First-principles data

Formula, Space group, Case, Functional, Remark, Result
hydrogenated amorphous silicon carbonitride (SiCN:H) with 21% H (modelled as Si46N32C26H28), -, "reaction Si-H + NH3 → Si-NH2 + H2 of one molecule with one Si-H bond, at one 1.49 Å bond picked as typical, with the attacked Si bonded to 1 H, 1 N and 2 C, and the leaving H to 1 Si", rev-vdW-DF2 on r2SCAN+rVV10 geometries, "barely checked against measurements; the glass is a bond-switching model; other bonds change too; this glass's gap and easiest reactions may be those of defects; probably about 0.2 eV too low, to judge by coupled cluster on molecules; the highest of 2 saddles; a higher saddle may lie on the way", Ea (from the molecule's lowest state next to the bond) 1.35 eV
amorphous HfO2 with 6.7 OH per nm², -, "reaction O-H* + Hf(MeCp)2Me2 → O-Hf(MeCp)Me2* + MeCpH (Hf(MeCp)2Me2 = dimethylbis(methylcyclopentadienyl)hafnium) at a full inhibitor layer of aniline (bound by aniline + OH* → C6H6N* + H2O; 4.2 per nm²), 1.19 nm² cell", HSE06-D3(BJ)//r2SCAN+rVV10, "not checked against measurements; crowded by its periodic images; from a constrained structure, not a true saddle; one patch of a glass that a learned potential made", activation barrier from the adsorbed state 6.77 eV
gaseous IrF2(NH2), -, name: amidodifluoroiridium, PBE0-D3(BJ)//ωB97X-D3(BJ), not checked against measurements, ionisation energy (vertical) 9.05 eV; first adiabatic ionization energy 8.90 eV; electron affinity (vertical) 0.90 eV; electron affinity (adiabatic) 1.91 eV; E(neutral) − E(anion) at the anion's equilibrium geometry 2.52 eV
solid Mo(C8H12Ge)(CO)3 (C8H12Ge has SMILES [CH2-][Ge]([CH3])([CH3])[c]1cc[cH-]c1), -, "molecular crystal, space group P-1, 4 formula units per primitive cell", rev-vdW-DF2, this method missed its lab check on differences between like compounds; this functional's sublimation energies depend on the pseudopotentials, "static sublimation energy without vibrational contributions 100.6 kJ/mol; ΔH_subl at 298 K (est., static energy less 2RT) 95.7 kJ/mol; E(unrelaxed isolated molecule) − E(crystal per molecule) 103.2 kJ/mol; intramolecular energy change on going from the crystal conformation to the relaxed gas-phase conformation -2.6 kJ/mol"
zinc oxide (ZnO), -, "Cu atom occupying a Zn lattice site complexed with a Zn vacancy defect (CuZn–VZn), charge +1, spin 2, about C1 symmetry, nucleus: Zn with 4 O at 1.94 to 2.01 Å, 4.55 Å from the atom with the most spin", DD-PBE0 on HSE06 geometries, the ground state is unsure; sensitive to the k-mesh; the isotropic part lacks core polarization, isotropic hyperfine coupling constant of ⁶⁷Zn -5.09 MHz; axial hyperfine parameter b(⁶⁷Zn) (where A∥ = a + 2b) -0.51 MHz
interstitial O in a stack of monoclinic ZrO2(010) between TiN(001) electrodes with 5.5 more O per nm², -, "2.5 Å from the electrode's outer plane at interface 1, 9.2×10¹³ per cm²", DFT-r2SCAN, one site in one model, "number of electrons transferred from the defect to the electrode (Bader) -0.90; distance from the O atom to its nearest bonded neighbour, Ti 1.75 Å; net atomic charge of O from Bader analysis -1.12 e"
gaseous SnMe(NH2)⁺, -, "doublet, cation of: amido(methyl)tin", ωB97X-D3(BJ), -, net atomic charge of tin in the Hirshfeld scheme 0.84 e; Hirshfeld charge on the CH₃ ligand 0.15 e; q_Hirshfeld(NH2 ligand) 0.01 e; unpaired spin population on tin from Hirshfeld analysis 0.62; Hirshfeld spin population of the methyl group 0.32; amido ligand spin population (Hirshfeld) 0.06
orthorhombic nickel silicide (NiSi), Pnma, "(001) surface, outer planes as cut: Ni/Si/Si/Ni at depths of 0.0/0.6/1.5/2.1 Å, axes: 5.2 × 3.4 × 5.6 Å", RPBE//rev-vdW-DF2, not checked against measurements, E_surf 2.12 J m-2
gaseous NiH2, -, name: nickel dihydride, ωB97M-V//ωB97X-D3(BJ), a ground state's spin is unsure, singlet–triplet electronic energy gap (ES − ET) 0.17 eV
"In-Ga-Zn oxide (amorphous, 1:1:4 metal atomic ratio)", -, "Ga atom (neighbours O at 1.87, 1.89, 1.91 and 1.94 Å; nearest metal Zn at 3.16 Å; 1.93 Å from the defect) at an O vacancy (charge +1; the missing O was bonded to 2 Ga and 2 Zn; nearest metals Ga at 1.8 Å, Ga at 1.9 Å, Zn at 2.5 Å, Zn at 2.7 Å and Zn at 3.3 Å)", HSE06 on r2SCAN geometries, not checked against measurements; a learned potential made the glass; it may ionize in a larger cell; this method's Ga and In couplings were 30 to 70% too small in two measured radicals; the isotropic part lacks core polarization; this form is never the stable one in HSE06, ⁶⁹Ga Fermi-contact hyperfine constant 171 MHz; smallest-magnitude ⁶⁹Ga A-tensor principal value 163 MHz; ⁶⁹Ga hyperfine coupling Ayy (intermediate-magnitude principal value) 163 MHz; gallium-69 principal hyperfine parameter A of largest magnitude 187 MHz
clean Ru(0001), -, "reaction phenol → OPh* + H* (by O-H scission), slab cell with a surface area of 1.01 nm²", r2SCAN+rVV10, -, "O–H separation at the saddle point for the bond that breaks 1.30 Å; lower bound on the imaginary frequency of the transition state 1358 cm⁻¹; ZPE correction to the transition-state energy, relative to the separated reactants -0.26 eV"
HgTaS2, R-3m, r2SCAN structure, DFT-r2SCAN, "without dispersion, so weakly bound layers or chains may lie too far apart; the lattice has imaginary phonons at 295 K in one or more functionals", ρ₀λ product along a (constant mean free path approximation) 14.1 ×10⁻¹⁶ Ω m²; ρ₀λ product along c (constant mean free path approximation) 124 ×10⁻¹⁶ Ω m²; resistivity-mean free path product ρλ in the constant-λ approximation (from the orientationally averaged conductivity) 20.0 ×10⁻¹⁶ Ω m²
"In-Ga-Zn oxide (amorphous, 3:2:1 metal atomic ratio)", -, "O atom (bonded to 3 In and 1 Ga at 1.87 to 2.29 Å), sample 2, generated by quenching, no defect introduced", DFT-r2SCAN, such values missed their lab check; a learned potential made the glass, C_Q(¹⁷O) 2.26 MHz; EFG asymmetry parameter η 0.54
ZnEt2 adsorbed on bare Cu2O(111), -, "not dissociated, surface concentration 0.81E14 cm-2", r2SCAN+rVV10, "at best metastable, as a reacted form is lower in r2SCAN+rVV10", energy cost of deforming the surface to its adsorbed geometry 0.67 eV; ΔE_def of the adsorbate 1.26 eV; interaction energy between the distorted adsorbate and distorted surface -3.91 eV; Ec^nl contribution to E_ads -0.54 eV
the gas-phase dissociation GaBr3 → GaBr2 + Br, -, -, CCSD(T)//ωB97X-D3(BJ), not checked against measurements, 0 K bond dissociation energy 3.51 eV
aqueous [PtCl6]²⁻, -, "octahedral, singlet", ωB97M-V/SMD//B3LYP-D4 with no outer waters, -, "HOMO energy level (E_HOMO) -9.540 eV; LUMO energy level (E_LUMO, potentially a diffuse state) -0.941 eV; solvation energy from a continuum solvent model -676.6 kJ/mol; μ (center-of-mass origin) 0.00 D"